Crystal, Symmetry, System, Theory, Remark, Result
MnAl6Ge2, P-62m, on the lattice of MnAl6Si2, WC, -, density of states within about 0.2 eV of the Fermi energy 0.353 states/eV per atom
intermetallic Rh4CuAl5, "P4/mmm, no. 123", "+2.4% (001) biaxial strain, out-of-plane dimension fixed", HSEsol, doubtful, density of states within about 0.2 eV of the Fermi energy 0.172 states/eV per atom
intermetallic Li4IrAuIn2, "P-6m2, no. 187", same cell size and shape as Mg4IrAuIn2, vdW-DF-cx, doubtful, density of states within about 0.2 eV of the Fermi energy 0.512 states/eV per atom
TaPd6Zn, P4/mmm, -, HSE06 hybrid DFT, -, density of states within about 0.2 eV of the Fermi energy 0.205 states/eV per atom; Voigt–Reuss–Hill shear modulus 84.19 GPa; E_Hill 218.8 GPa; single-crystal elastic constant C11 269.6 GPa; single-crystal elastic constant C12 146.6 GPa; single-crystal elastic constant C13 140.2 GPa
intermetallic CaYPd2Sn2, "P-3m1, no. 164", -, HSE06 hybrid DFT, -, density of states within about 0.2 eV of the Fermi energy 0.388 states/eV per atom
Sc5Sb, Cmmm, at 1 GPa, GGA-PBEsol, -, density of states within about 0.2 eV of the Fermi energy 1.509 states/eV per atom
LuLiSn2, P4/nmm, on the lattice of LuZnSn2, r²SCAN+D3(BJ), -, density of states within about 0.2 eV of the Fermi energy 0.480 states/eV per atom
copper tin zinc oxide CuSnZn2O4, "Imm2, no. 44", pressure: 2 GPa, r²SCAN+D3(BJ), -, density of states within about 0.2 eV of the Fermi energy 0.246 states/eV per atom
yttrium platinum germanide YPt2Ge2, "P4/nmm, no. 129", pressure: 12 GPa, r²SCAN-L, -, density of states within about 0.2 eV of the Fermi energy 0.432 states/eV per atom
strontium copper oxychloride, "I4/mmm, no. 139", uniaxial strain ε = +2% along [110], GGA-PBEsol, -, density of states within about 0.2 eV of the Fermi energy 0.129 states/eV per atom; strain energy 2.984 meV atom⁻¹; stress along the uniaxial loading direction (positive for tension) 2.852 GPa
intermetallic Nb2WCo4Pt, "Pmmm, no. 47", -, LAK, -, density of states within about 0.2 eV of the Fermi energy 0.678 states/eV per atom
intermetallic Ta2Mn3Co, "R-3m, no. 166", -, r2SCAN meta-GGA, -, density of states within about 0.2 eV of the Fermi energy 0.986 states/eV per atom
hexagonal close-packed lutetium, -, -, GGA-PBEsol, -, density of states within about 0.2 eV of the Fermi energy 1.640 states/eV per atom; mean Fermi speed 3.037 10⁵ m/s
Cu5Al4, I4/mmm, -2% uniaxial strain along [100], GGA-PBEsol, -, density of states within about 0.2 eV of the Fermi energy 0.322 states/eV per atom; strain energy 1.146 meV atom⁻¹; stress along the uniaxial loading direction (positive for tension) -1.973 GPa
intermetallic Cu2AuAl, "P4/mmm, no. 123", -, r2SCAN meta-GGA, -, density of states within about 0.2 eV of the Fermi energy 0.302 states/eV per atom; mean Fermi speed 9.761 10⁵ m/s; single-crystal elastic constant C11 142.4 GPa; single-crystal elastic constant C12 146.8 GPa; single-crystal elastic constant C13 144.8 GPa; single-crystal elastic constant C33 193.6 GPa
iron lead silicide FePbSi, "Ima2, no. 46", -, r2SCAN meta-GGA, not the ground state, density of states within about 0.2 eV of the Fermi energy 0.482 states/eV per atom; spin polarization near EF -15.11 %; maximum atom-resolved spin moment 2.033 μ_B